Task: estimate the PBEsol result for La6FeCoC8 (space group P-1, No. 2).
Answer: electronic DOS in a window of about ±0.4 eV centered on the Fermi energy 0.457 states/eV per atom

Task: estimate the HSE06 result for Fe3B (space group I-42m, No. 121).
Answer: electronic DOS in a window of about ±0.4 eV centered on the Fermi energy 0.315 states/eV per atom, spin polarisation in the vicinity of the Fermi level -32.00 % and highest spin moment of any atom 2.877 μB